{"compound": "CdSr2Ca2O5", "space_group": "Cm, No. 8", "method": "DFT-r2SCAN", "formation energy from the elements [eV atom⁻¹]": -2.74}
{"compound": "WMo2SnS8", "space_group": "P-6m2, No. 187", "system": "Se dopant on a S site (site 1 of 4), site fraction 1/24", "method": "MN15", "computed maximum gap around the Fermi energy [eV]": 2.071, "computed occupied-unoccupied gap [eV]": 2.071}
{"compound": "2H-YCuO2", "space_group": "P63/mmc", "method": "DFT (LDA)", "computed Eg (direct) [eV]": 2.729}
{"compound": "Y6SbP2Se3", "space_group": "P-1, No. 2", "system": "S dopant on a P site, site fraction 1/6", "method": "DFT-PBEsol", "electronic density of states near the Fermi level (within about 0.4 eV) [states/eV per atom]": 0.338}
{"compound": "ScIn3GaN5", "space_group": "R3m, No. 160", "system": "(11-20) slab, slab thickness = 6.9 Å", "method": "AM05", "conduction band minimum below the vacuum level [eV]": 3.64}
{"compound": "RbKBi2O4", "space_group": "C2, No. 5", "system": "(100) slab, slab thickness = 6.5 Å", "method": "HISS+SOC", "computed VBM–CBM gap [eV]": 3.74}
{"compound": "PdAg2", "space_group": "Pnma, No. 62", "system": "(100) slab, slab thickness = 11.5 Å", "method": "MACE-MPA-0 (machine-learned potential)", "E_surf [J/m²]": 1.02}
{"compound": "LaY4Al2", "space_group": "R-3m, No. 166", "system": "(10-11) slab, slab thickness = 13.5 Å", "method": "r2SCAN+SOC", "E_vac − EF [eV]": 3.05}